First-principles data

r²SCAN run on gallium aluminum nitride Ga2Al3N5 in C2/m, (1 0 0) surface plane, 9.8 Å film finished: electron affinity (EA) = 2.5 eV
SOGGA run on Sr-Ca-Zn compound SrCa2Zn2 in C2/m, Ba replacing Sr, 1 in 5 finished: DOS near E_F (about ±0.4 eV) = 0.869 states/eV per atom